Calculated properties

Ir2RhNiAl4 (No. 99), biaxial ε∥ = +2.25%, (001) plane
functional: GGA-PBE
volume: 14 Å³/atom

W3MoS3Se5 (No. 8), biaxial ε∥ = +0.8%, (100) plane
functional: PBE+D3(BJ)
energy relative to the unstrained cell: 1.767 meV/atom
mean in-plane stress, positive in tension: 1.961 GPa

Pb3S2Se (No. 63)
functional: LDA (VWN)
remark: doubtful: the cells may differ in a second way, such as a distortion that only some of them made, so their differences needn't come from the stated change
theoretical band gap: 0.3 eV

SiC (No. 187), biaxial ε∥ = +3.6%, (0001) plane
functional: r²SCAN+rVV10
lowest optical phonon at the zone centre (negative if imaginary): 62.57 cm⁻¹

Sn3Si5 (P-43m), at 2 GPa
functional: PBE+D3(BJ)
volume: 24 Å³/atom

ScGaN2 (No. 156)
functional: GGA-PBEsol
remark: without LO-TO splitting
top optical phonon: 617 cm-1

Nb2SnMoS8, nanosheet, uniaxial Δa/a0 = +3.2%, with a the shortest lattice vector
functional: GGA-PBE
density of states within about 0.2 eV of the Fermi level: 0.435 states/eV per atom
energy relative to the unstrained cell: 6.164 meV/atom
uniaxial stress, positive in tension: 1.790 N/m

rock-salt NbC (Fm-3m), at 4.5 GPa
functional: CHGNet 0.3.0 (machine-learned potential)
remark: without LO-TO splitting
top optical phonon: 166 cm-1
experiment: NbC (Fm-3m) at ambient pressure: zone-centre TO phonon = 17 THz (zone-centre optical mode, TO and LO not distinguished)

ZnCo6P4 (No. 187)
functional: LDA
density of states within about 0.4 eV of the Fermi level: 0.575 states/eV per atom

EuSrSeTe (No. 160)
functional: MACE-MPA-0 (machine-learned potential)
bulk modulus: 39 GPa

TiAl (No. 187)
functional: r²SCAN
volume: 17 Å³/atom

TiNbCo4Al2 (No. 166)
functional: r²SCAN
net moment: 0.4 μB/atom

TiBrCl (P4/nmm)
functional: SCAN
largest spin moment on one atom: 1.686 μB

MoO3-II, +1.6% [010] uniaxial strain, lateral dimensions fixed
functional: r²SCAN+rVV10
energy relative to the unstrained cell: 2.749 meV/atom
uniaxial stress, positive in tension: 4.421 GPa

Ga3Al4PAs6 (No. 8), +2% equibiaxial strain in (100), other strain components zero
functional: GGA-PBE
energy relative to the unstrained cell: 8.935 meV/atom
mean in-plane stress, positive in tension: 3.027 GPa

InAlSb2 (P-4m2)
functional: GGA-PBEsol
bulk modulus: 48 GPa

GaAl4Sb5 (No. 44), [010] axis strained uniaxially by +1%
functional: GGA-PBEsol
lattice constant a: 4.358 Å
lattice constant b: 21.99 Å
lattice constant c: 6.121 Å
density: 4.452 g/cm³
mean distance to the nearest neighbour: 2.665 Å
shortest distance from Al to its first shell of neighbours: 2.670 Å

PtAg3 (No. 221)
functional: PW91
volume: 17 Å³/atom

CdMn3Te4 (No. 164), pressurized to 6 GPa
functional: optB86b-vdW
net moment: 0.6 μB/atom

Ni2InSb (Pmn21), -4.5% uniaxial strain along [001]
functional: CHGNet 0.3.0 (machine-learned potential)
energy relative to the unstrained cell: 2.608 meV/atom
uniaxial stress, positive in tension: -1.228 GPa

Ruddlesden-Popper Sr2SnO4 (No. 139), +2% equibiaxial strain in (001), other strain components zero
functional: r²SCAN
mean distance to the nearest neighbour: 2.169 Å
shortest distance from O to its first shell of neighbours: 2.061 Å
longest distance from O to its first shell of neighbours: 2.072 Å

Nb3CoPd2Ge3 (No. 38)
functional: r²SCAN
density of states within about 0.2 eV of the Fermi level: 0.698 states/eV per atom

MoNb7N8 (P2/m)
functional: WC
density of states within about 0.4 eV of the Fermi level: 0.502 states/eV per atom

cubic TiO2 (No. 225)
functional: HSE
theoretical band gap: 2.6 eV
experiment: TiO2 (phase not stated): band gap = 3.2 eV (bulk)